Simulation summary

| Compound | Space group | System | Theory | Ionization potential (IP) [eV] |
|---|---|---|---|---|
| (100)-oriented Sr5S4Se surface | No. 12 | film thickness 12.3 Å | DFT-HSE06 | 3.98 |